{"formula": "CsRbLi₂Br₄", "sg": "Imm2", "xc": "hybrid DFT (HSE06)", "remark": "doubtful: it includes the strain energy of another functional's geometry", "E_mix (ref. RbLiBr₂ and CsLiBr₂, both Immm) [meV atom⁻¹]": 2.712}
{"formula": "HfPt2S6", "sg": "R-3", "xc": "HISS+SOC", "computed energy band gap [eV]": 2.67}